DFT results

Formula, System, Theory, Remark, Biaxial strain of the CuBiP2S6 layer [%], Magnitude of the electrostatic potential step across a lone CuBiP2S6 layer on this lattice [V], Biaxial strain of the PtSe2 layer [%]
monolayer PtSe2 on a polar monolayer of CuBiP2S6, "√3×√3 on 1×1 cells, rotated by 30°, the polar layer strained to fit", r²SCAN+rVV10, not checked against measurements, 2.18, 0.276, 0.00